DFT results

1. Ge (Fd-3m) with Mg on 1.56% of the Ge sites (6.8×10²⁰ cm⁻³), periodic array of neutral dopants, at the undoped r2SCAN lattice, no spin-orbit coupling, conduction band edge taken at L: LAK on r2SCAN geometries (remark: not checked against measurements; the band is ill-defined at some k-points) Bloch spectral weight of the unfolded band at the Fermi level E$_{F}$ 58 %, Mg contribution to the band at the Fermi level 2.9 %, projected weight of the undoped band on the atom to be replaced, at the Fermi surface 1.6 %